We ran DFT-r2SCAN on CaZr2Ir2(103) (#139) and found that its work function φ is 3.16 eV. We ran DFT-r2SCAN on Sn on a Ge (110) substrate and found that its interface energy E_int is 0.453 J/m². When tetragonal BaHfN2 (001) with a cubic KTaO3 (100) overlayer is calculated with r²SCAN+rVV10 with HSE06 band edges, the valence band step from BaHfN2 to KTaO3 is -3.30 eV and the conduction band step from BaHfN2 to KTaO3 is -2.01 eV. We ran r²SCAN+rVV10 on the rhombohedral Cr2O3 (01-12)/rhombohedral Fe2O3 (01-12) interface, lattice match 2 and found that its separation work is 3.19 J/m², its minimum interfacial distance is 1.93 Å and its interface dipole is -0.214 eV. We ran r²SCAN+rVV10 on the tetragonal Nb5Ge3 (110)/cubic AlSb (110) interface and found that its minimum interfacial distance is 2.49 Å and its interface dipole is -0.496 eV. We ran r²SCAN+rVV10 with HSE06 band edges on orthorhombic Bi2Al4O9 (100) with an orthorhombic Bi2MoO6 (100) overlayer and found that its valence band step from Bi2Al4O9 to Bi2MoO6 is -0.489 eV and its conduction band step from Bi2Al4O9 to Bi2MoO6 is -1.30 eV. When the cubic Pb (100)/monoclinic AlNbO4 (20-1) interface, lattice match 2 is calculated with r²SCAN+rVV10, the minimum interfacial distance is 3.03 Å and the interface dipole is -0.400 eV. When zinc telluride is calculated with DFT-r2SCAN, the ΔE_f is -0.57 eV atom⁻¹. As measured, ZnTe (F-43m) has a formation enthalpy of -28.1 kcal/mol, or -0.609 eV/atom (298 K). When F-43m ZnS(110) on P-1 In4Sn3O12(100) is calculated with r²SCAN+rVV10 with HSE06 band edges, the valence band step from In4Sn3O12 to ZnS is 1.87 eV and the conduction band step from In4Sn3O12 to ZnS is 2.49 eV. We ran DFT-r2SCAN on chalcopyrite silver aluminum telluride(211) and found that its surface energy per unit area is 0.42 J/m². We ran r²SCAN+rVV10 with HSE06 band edges on trigonal CaMg2As2 (0001) with a tetragonal MoO2 (101) overlayer (remark: this method failed a lab check: a barrier's change between two metals on one substrate) and found that its Φ_Bn is 1.21 eV and its Φ_Bp is 0.634 eV. We ran r²SCAN+rVV10 with HSE06 band edges on the Y (0001)–1L ZrSe2 interface (remark: the sheet didn't stay whole; this method failed a lab check: a barrier's change between two contacts, against spectra) and found that its Φ_Bn is 0.252 eV and its Φ_Bp is 0.791 eV.